Simulation summary

manganese impurity at the (10-13)[1-210] symmetric tilt boundary in hexagonal close-packed ruthenium (one solute per 0.67 nm² of boundary area) was studied in DFT-r2SCAN (remark: this method missed its lab check), where its segregation energy from a substitutional site in bulk Ru (negative if bound) (most stable site) equals -0.32 eV. Within rev-vdW-DF2//r2SCAN+rVV10, GeF4 on the (101) face of low-cristobalite SiO2 bearing 4.9 single silanol groups per nm² (molecularly adsorbed at 0.61 per nm²) (remark: the same calculation in r2SCAN+rVV10 missed its lab check; at best metastable, as a reacted form is lower in r2SCAN+rVV10) is found to have an adsorption energy (negative if bound) of -0.46 eV. Within DFT-r2SCAN, hydrogen interstitial (H_i) in amorphous Ga-Zn oxide with Ga:Zn = 1:5 (charge -1, H coordinated by 2 Zn (1.62 Å, 1.90 Å), nearest-neighbour O of H at 2.52 Å) (remark: a learned potential made the glass; this method's wavenumbers just missed their lab check) is found to have a highest harmonic wavenumber of H of 1597 cm-1 and a Bader charge of H of -0.41 e. The reaction NH2* + Hacac → acac* + NH3 (Hacac = acetylacetone (enol)) on amorphous Si3N4 with 4.3 NH2 and 4.3 NH per nm² (1.16 nm² cell) was studied in optB88-vdW//r2SCAN+rVV10 (remark: not checked against measurements; its edge-sharing tetrahedra may be unusually reactive; one patch of a glass that a learned potential made; the slab has a lower form), where its reaction energy (from the separated reactants to the separated products) equals -0.56 eV. Within RPBE//r2SCAN+rVV10, the reaction Ge2H5* → GeH* + GeH4(g) (elimination from an adsorbed fragment; the group's GeH3 leaves with one of its own H atoms) at the two atoms of one dimer (Si-Ge2H5 and Si-H) on otherwise hydrogen-covered silicon (001)-(2×1) surface (2.36 nm² slab cell) (remark: not checked against measurements) is found to have a reaction energy (to the separated products) of 1.32 eV, a reaction energy (to the adsorbed products, before desorption) of 1.50 eV and a desorption energy of the gaseous product of -0.18 eV. Within ωB97X-D3(BJ), gaseous ZrCl3(NEt2) (name: trichloro(diethylamido)zirconium) is found to have a zero-point energy of 3.908 eV. Within r2SCAN+rVV10, Si0.5Ge0.5(100)-(2×1), with one H on each dimer atom, after adsorbing 1.6 HCl per nm² (1.23 nm² cell) (remark: a rebuilt layer, which a real surface needn't reach; one random arrangement of the alloy) is found to have a number of broken back bonds in the cell of 2. Within transition-state theory with Eckart tunneling on PBE0-D3(BJ)//ωB97X-D3(BJ), the gas-phase reaction Al(CH3CH(CH3)O)(CH3)2 + SiH3NHSiH3 → Al(CH3CH(CH3)O)(N(SiH3)2)(CH3) + CH4 (second reactant: a molecular model of an imide bridge; surface modeled: silicon nitride) (remark: not checked against measurements) is found to have a log10 of the rate constant in cm³ molecule⁻¹ s⁻¹ (100 °C, high-pressure limit) of -17.7, a log10 of the rate constant in cm³ molecule⁻¹ s⁻¹ (200 °C, high-pressure limit) of -17.5, a log10 of the rate constant in cm³ molecule⁻¹ s⁻¹ (300 °C, high-pressure limit) of -17.3 and a log10 of the rate constant in cm³ molecule⁻¹ s⁻¹ (400 °C, high-pressure limit) of -17.1. the elementary step cyclo[CCCCHCH(O)CH]* → cyclo[CCCCCH(O)CH]* + H* on the Mo(110) surface was studied in harmonic transition-state theory on rev-vdW-DF2 (remark: this method missed its lab check on barriers), where its log10 of the forward rate constant in s⁻¹ (200 °C) equals 6.4, its log10 of the forward rate constant in s⁻¹ (300 °C) equals 7.5, its log10 of the forward rate constant in s⁻¹ (400 °C) equals 8.4 and its log10 of the backward rate constant in s⁻¹ (300 °C, per site at unit coverages) equals 5.0. gaseous Ru(CNMe) (name: (methyl isocyanide)ruthenium) was studied in PBE0-D3(BJ)//ωB97X-D3(BJ) (remark: the singlet is spin-contaminated, so the true gap is probably about twice this), where its electronic energy of the singlet relative to the triplet equals 0.34 eV. the EI fragmentation GaF3(CO) + e⁻ → [CO]⁺ + GaF3 + 2e⁻ (gas phase) was studied in CCSD(T)//ωB97X-D3(BJ) (remark: not checked against measurements), where its thermochemical threshold energy at 0 K equals 14.50 eV. H_i in a-In-Ga-Zn-O (In:Ga:Zn = 4:1:1) (averaged over sites) was studied in DFT-HSE06 (remark: a learned potential made the glass; not checked against measurements), where its lowest single-hop barrier (charge +1, the proton moves to another O) equals 0.57 eV. Within scalar-relativistic r2SCAN, the isolated neutral Al–Ga diatomic system (lowest state identified, spin-unrestricted SCF) is found to have a net number of unpaired spins (0.2 Å apart) of 2, a net number of unpaired spins (0.25 Å apart) of 0.00, a net number of unpaired spins (0.3 Å apart) of 0.00, a net number of unpaired spins (0.35 Å apart) of 0.00, a net number of unpaired spins (0.4 Å apart) of 0.00 and a net number of unpaired spins (0.45 Å apart) of 0.00. Within HSE06 on r2SCAN+rVV10 geometries, a vacancy of N at the 180° domain wall on (21-30) in wurtzite GaN (an IDB* with a kink every 2½ cells, whose step moves those kinks, charge +1, one defect per 87 Å² of wall) (remark: not checked against measurements; uncorrected for its images' field, which can attract the wall) is found to have a binding energy to the wall (positive if they attract) of 0.284 eV and a size of its energy difference between the two domains of 0.000 eV. An In atom (bonded to 6 O; 3.94 Å from the defect) at an O vacancy holding one H (charge +1; as H on metal; the missing O was bonded to 1 In and 3 Zn; nearest metals Zn at 1.7 Å, In at 2.2 Å, Zn at 2.4 Å, Zn at 2.5 Å and In at 3.3 Å) in amorphous indium zinc oxide with an atomic In:Zn ratio of 1:1 was studied in LAK on r2SCAN geometries (remark: such values missed their lab check, which had only other elements; a learned potential made the glass; the sign means little, as η is near 1), where its quadrupole coupling C_Q of ¹¹⁵In equals -116 MHz. Within DFT-r2SCAN, N on O's site with added H near the interface of amorphous Al2O3 on bixbyite In2O3(001) (0.1 Å into the bixbyite In2O3 from interface 1) (remark: one site in one model; one charge is only metastable; the passivant doesn't stay bonded at the defect; the same calculation in HSE06 missed its lab check) is found to have a transition level above valence band of bixbyite In2O3 (+1/0) of -0.02 eV. the gas-phase dissociative electron attachment e⁻ + GaPhCl2 → GaPhCl⁻ + Cl was studied in ωB97M-V//ωB97X-D3(BJ) (remark: not checked against measurements), where its thermochemical threshold energy at 0 K equals 2.20 eV. the reaction SiOC(CH3)(CHC(CH3)(O))* → acac* + Si* on Rh(111) (acac: acetylacetonate) was studied in RPBE//rev-vdW-DF2 (remark: not checked against measurements), where its reaction energy (each species adsorbed separately) equals 0.37 eV. TMA/RuAl(110) (clean surface) (molecularly adsorbed at 1.00 per nm²) was studied in r2SCAN+rVV10, where its shortest bond from adsorbate Al to surface Al equals 2.68 Å, its shortest bond from adsorbate Al to surface Ru equals 2.51 Å, its shortest bond from adsorbate C to surface Ru equals 2.33 Å, its largest change in Al-C bond length on adsorption equals 0.177 Å and its largest change in C-H bond length on adsorption equals 0.019 Å. gaseous iPr-amd⁺ (singlet, rearranged, cation of: the neutral radical of the N,N'-diisopropylacetamidinato ligand) was studied in ωB97X-D3(BJ), where its least positive Hirshfeld charge on one N atom equals -0.14 e and its most positive Hirshfeld charge on one N atom equals 0.02 e. Within B3LYP-D4/C-PCM, the transition state in the aqueous oxidation of the Si-Ge bond of SiH(GeH3)2-GeH3 (a cluster model of SiGe) by H2O2 (3 further explicit waters, etchant at 1 mol/L, one-step oxidation; at this point: Si-O forms, Ge-O forms, Si-Ge breaks, O-O breaks and 3 H transfers) is found to have a Si-Ge distance (bond to the leaving group) of 2.526 Å, a magnitude of the imaginary frequency of 529 cm-1, a Si-O distance (forming bond) of 1.784 Å and an angle between the forming bond and the bond to the leaving group of 71 degrees. CCN(ads) → CN(ads) + C(ads) on mixed-terminated (Al/Co) CoAl(110) was studied in r2SCAN+rVV10//rev-vdW-DF2 (remark: not checked against measurements; the slab's lower magnetic state isn't used), where its reaction energy (each species adsorbed separately) equals -0.84 eV. An O atom (bonded to 2 In and 1 Ga; to 3 In and 1 Ga without the defect; 3.62 Å from the defect) at an O vacancy (charge +2; the missing O was bonded to 1 In, 1 Ga and 1 Zn; nearest metals Zn at 2.1 Å, In at 2.5 Å, Ga at 3.0 Å, Ga at 3.1 Å and Ga at 3.5 Å) in amorphous InGaZnO4 cooled from the melt at 270 K/ps was studied in DFT-r2SCAN (remark: not checked against measurements; a learned potential made the glass; without the cell's charged background, about 0.2 eV higher per unit of positive charge; with the core hole its sign may differ), where its initial-state O 1s binding-energy shift (relative to its element's mean in the defect-free film) equals -0.04 eV and its initial-state O 1s binding-energy shift (relative to the same atom without the defect) equals 0.05 eV. The reaction Hf(NEtMe)4 → HfC12H32N4(H)* (in which the surface's O-H bond parts, with what it took from the surface in brackets; Hf(NEtMe)4 = tetrakis(ethylmethylamido)hafnium) at a full inhibitor layer of aniline (bound by aniline + OH* → C6H6N* + H2O; 4.2 per nm²), less one molecule per cell, on a-HfO2 with an OH site density of 6.7 sites/nm² (lateral cell area: 1.19 nm²) was studied in r2SCAN+rVV10 (remark: one patch of a glass that a learned potential made), where its reacting N-H distance at the transition state equals 1.44 Å, its reacting O-H distance at the transition state equals 1.14 Å and its reacting Hf-O distance at the transition state equals 4.32 Å.